{"formula": "purple plague (AuAl2)", "sg": "Fm-3m, cubic", "case": "(111) slab, film thickness 3.5 Å", "xc": "DFT-r2SCAN", "D(E) averaged from about 0.2 eV below to about 0.2 eV above EF [states/eV per atom]": 0.369}
{"formula": "MgYTl", "sg": "P-62m, hexagonal", "case": "(10-10) slab, film thickness 13.1 Å", "xc": "DFT-r2SCAN", "D(E) averaged from about 0.2 eV below to about 0.2 eV above EF [states/eV per atom]": 0.588}
{"formula": "Li2MgTl", "sg": "Fm-3m, cubic", "case": "(110) slab, film thickness 4.7 Å", "xc": "DFT-PBE", "D(E) averaged from about 0.2 eV below to about 0.2 eV above EF [states/eV per atom]": 0.486}
{"formula": "CoNiAl2", "sg": "P4/mmm", "case": "(110) surface, 4.1 Å film", "xc": "DFT-PBE", "D(E) averaged from about 0.2 eV below to about 0.2 eV above EF [states/eV per atom]": 0.808, "maximum spin magnetic moment on a single atom [Bohr magnetons]": 0.000}
{"formula": "hexagonal close-packed La", "case": "(0001) slab, film thickness 9.1 Å", "xc": "r2SCAN+D3(BJ)", "remark": "doubtful: the average over energy may be far from the value at the Fermi level itself, and can even change the other way", "D(E) averaged from about 0.2 eV below to about 0.2 eV above EF [states/eV per atom]": 2.124}
{"formula": "Y2AlSi2", "sg": "Immm", "case": "(100) surface, 6.1 Å film", "xc": "DFT-PBEsol", "remark": "doubtful", "D(E) averaged from about 0.2 eV below to about 0.2 eV above EF [states/eV per atom]": 0.706}
{"formula": "VNbS4", "sg": "Cmmm, orthorhombic", "case": "(100) slab, film thickness 16.4 Å", "xc": "DFT-PBE", "D(E) averaged from about 0.2 eV below to about 0.2 eV above EF [states/eV per atom]": 0.731}
{"formula": "W", "case": "slab cut parallel to the (110) plane, approximately 11 Å thick, with Ti on the outermost W sites", "xc": "DFT-PBEsol", "D(E) averaged from about 0.2 eV below to about 0.2 eV above EF [states/eV per atom]": 1.167, "spin polarisation of the electronic states near the Fermi level [%]": -3.25, "maximum spin magnetic moment on a single atom [Bohr magnetons]": 0.244}
{"formula": "TaTiSi2", "case": "slab cut parallel to the (100) plane, ≈7-Å-thick layer with the outermost Ti substituted by Nb, indices in the ordered crystal's lattice basis", "xc": "SCAN", "D(E) averaged from about 0.2 eV below to about 0.2 eV above EF [states/eV per atom]": 0.677}
{"formula": "TiN", "case": "(001) slab, film thickness 12.6 Å", "xc": "vdW-DF", "D(E) averaged from about 0.2 eV below to about 0.2 eV above EF [states/eV per atom]": 0.358}
{"formula": "ReCoSi2", "sg": "P21, monoclinic", "xc": "DFT-PBEsol", "D(E) averaged from about 0.2 eV below to about 0.2 eV above EF [states/eV per atom]": 0.414}
{"formula": "TaGe2", "case": "slab cut parallel to the (0001) plane, approximately 9 Å thick, with As on the outermost Ge sites", "xc": "DFT-r2SCAN", "D(E) averaged from about 0.2 eV below to about 0.2 eV above EF [states/eV per atom]": 0.382}
{"formula": "Mo", "case": "(111) slab, film thickness 8.1 Å", "xc": "DFT-PBE", "D(E) averaged from about 0.2 eV below to about 0.2 eV above EF [states/eV per atom]": 0.735}
{"formula": "MoSi3C4", "sg": "P3m1, trigonal", "xc": "DFT-PBE", "D(E) averaged from about 0.2 eV below to about 0.2 eV above EF [states/eV per atom]": 0.174, "G_Hill [GPa]": 140.1, "isotropic Young's modulus in the Voigt–Reuss–Hill (VRH) scheme [GPa]": 345.0, "elastic stiffness c11 [GPa]": 429.3, "elastic stiffness c12 [GPa]": 126.8, "elastic stiffness c13 [GPa]": 81.14}
{"formula": "HfSnSe4", "sg": "I41/a, tetragonal", "case": "(001) slab, film thickness 6.9 Å", "xc": "DFT-PBE", "remark": "doubtful", "D(E) averaged from about 0.2 eV below to about 0.2 eV above EF [states/eV per atom]": 0.487}
{"formula": "RuPtAuCu", "sg": "Pmm2, orthorhombic", "case": "(110) slab, film thickness 9.0 Å", "xc": "DFT-r2SCAN", "D(E) averaged from about 0.2 eV below to about 0.2 eV above EF [states/eV per atom]": 0.762, "spin polarisation of the electronic states near the Fermi level [%]": 2.42, "maximum spin magnetic moment on a single atom [Bohr magnetons]": 1.212}
{"formula": "L12 Co3Al", "case": "(111) slab, film thickness 4.1 Å", "xc": "RPBE", "D(E) averaged from about 0.2 eV below to about 0.2 eV above EF [states/eV per atom]": 1.080, "spin polarisation of the electronic states near the Fermi level [%]": -73.97, "maximum spin magnetic moment on a single atom [Bohr magnetons]": 1.512}
{"formula": "Fe", "case": "slab cut parallel to the (0001) plane, approximately 10 Å thick, with Ru on the outermost Fe sites", "xc": "DFT-PBE", "D(E) averaged from about 0.2 eV below to about 0.2 eV above EF [states/eV per atom]": 1.244, "maximum spin magnetic moment on a single atom [Bohr magnetons]": 0.000}
{"formula": "TiIrSi2", "sg": "Pmc21, orthorhombic", "case": "(010) slab, film thickness 4.7 Å", "xc": "DFT-r2SCAN", "D(E) averaged from about 0.2 eV below to about 0.2 eV above EF [states/eV per atom]": 0.621}
{"formula": "NbBiCl", "sg": "P3m1, trigonal", "case": "two-dimensional crystal, 4-layer slab", "xc": "SCAN", "remark": "doubtful: the differences between the cells may be largely numerical noise or rounding", "D(E) averaged from about 0.2 eV below to about 0.2 eV above EF [states/eV per atom]": 0.512}
{"formula": "HfZrN2", "sg": "P4/mmm, tetragonal", "xc": "optB88-vdW", "D(E) averaged from about 0.2 eV below to about 0.2 eV above EF [states/eV per atom]": 0.309, "mean carrier speed at the Fermi energy [10⁵ m/s]": 10.09}
{"formula": "PdNiSi2", "sg": "Pmn21, orthorhombic", "case": "(100) slab, film thickness 3.4 Å", "xc": "DFT-PBE", "remark": "doubtful", "D(E) averaged from about 0.2 eV below to about 0.2 eV above EF [states/eV per atom]": 0.478}
{"formula": "Si2CGe", "sg": "R3m, rhombohedral", "case": "(11-20) slab, film thickness 6.9 Å", "xc": "DFT-PBE", "D(E) averaged from about 0.2 eV below to about 0.2 eV above EF [states/eV per atom]": 0.290}
{"formula": "1T-TiSe2", "sg": "P-3m1, trigonal", "xc": "rev-vdW-DF2", "D(E) averaged from about 0.2 eV below to about 0.2 eV above EF [states/eV per atom]": 0.336, "mean carrier speed at the Fermi energy [10⁵ m/s]": 3.750}